When a surface Ni atom (bonded to 4 Si, and to Cl and W of the adsorbate; 0.2 Å above the adsorbate-free surface's top heavy atom) beside intact adsorbed WCl5 on bare (010) surface of NiSi (space group Pnma, b < a and b < c) (adsorbed at an areal density of 0.89/nm²) is calculated with RPBE ΔSCF on r2SCAN+rVV10 geometries (remark: its lab check passed, but had no case like this; the thin slab distorts; the surface is metastable, as it has a lower form; at best metastable, as a reacted form is lower), the ΔBE(Ni 2p3/2) vs. the substrate peak is -0.77 eV.